{"formula": "BaSiP2O8", "sg": "C2/m, no. 12", "case": "-0.8% biaxial strain in the (001) plane", "xc": "GGA-PBEsol", "remark": "doubtful", "hole eff. mass (directional harmonic avg.) [m₀]": 2.149}
{"formula": "V2WSiGe5", "sg": "P1", "xc": "HSE", "computed Eg [eV]": 0.00}
{"formula": "Sc3Rh2Ag3", "sg": "P-62m, no. 189", "xc": "SevenNet-l3i5 (machine-learned potential)", "incompressibility [GPa]": 100}
{"formula": "BaSr2FeO5", "sg": "Immm", "case": "spins alternating (001) planes", "xc": "GGA-PBEsol", "average volume per atom [Å3/atom]": 14.2}
{"formula": "NiCu6", "sg": "R-3m, no. 166", "xc": "GFN1-xTB (tight binding)", "lowest zone-center optical phonon frequency (negative if imaginary) [cm^-1]": 57.36}
{"formula": "Pt2AuCu2Pd3", "sg": "C2/m", "case": "+1.2% uniaxial strain along [010]", "xc": "SevenNet-l3i5 (machine-learned potential)", "average volume per atom [Å3/atom]": 15.1}
{"formula": "SnH3Cl", "sg": "Cmc2_1, no. 36", "xc": "vdW-DF", "me* [m₀]": 0.55}
{"formula": "CoCu11", "sg": "C2/m, no. 12", "xc": "HSE", "DOS within ~0.4 eV of EF [states/eV per atom]": 0.228, "spin polarization around the Fermi energy [%]": -4.97, "largest on-site spin moment [μB]": 1.998}
{"formula": "BaNa6Sb", "sg": "R-3m", "xc": "WC", "formation enthalpy [eV per atom]": -0.12}
{"formula": "RuCoPbO6", "sg": "P-31c, no. 163", "xc": "r²SCAN", "magnetic moment [μ_B/atom]": 0.13}
{"formula": "UHg2", "sg": "P6/mmm", "case": "+1.2% biaxial strain in the (0001) plane", "xc": "LDA", "computed Eg [eV]": 0.00}
{"formula": "MoRu2Al6", "sg": "Fmmm, no. 69", "case": "+1% biaxial strain in the (001) plane", "xc": "r²SCAN", "unit-cell parameter a [Å]": 4.529, "lattice parameter b [Å]": 8.540, "c-axis lattice parameter [Å]": 13.38, "crystal density [g/cm³]": 5.903, "average distance from each atom to its closest neighbor [Å]": 2.577, "shortest Mo nearest-neighbour distance [Å]": 2.631}
{"formula": "YScN2", "sg": "R-3m, no. 166", "xc": "LDA", "remark": "doubtful: it includes the strain energy of another functional's geometry", "formation enthalpy [eV per atom]": -2.13}
{"formula": "CdNi2Al", "sg": "P4/mmm, no. 123", "xc": "r²SCAN", "average volume per atom [Å3/atom]": 13.2}
{"formula": "CoNi4", "sg": "R-3m, no. 166", "xc": "SevenNet-l3i5 (machine-learned potential)", "incompressibility [GPa]": 225}
{"formula": "AlZr5C6", "sg": "C2/m, no. 12", "xc": "GGA-PBEsol", "computed Eg [eV]": 0.00}